Calculated properties

When orthorhombic CoRh<sub>3</sub> (No. 44) is calculated with r²SCAN, the μ<sub>0M</sub> is 0.81 T and the spin polarization at the Fermi level is -5 %.
When ScMnP (Pnma) is calculated with r²SCAN, the μ<sub>0M</sub> is 0.75 T and the spin polarization at the Fermi level is -87 %.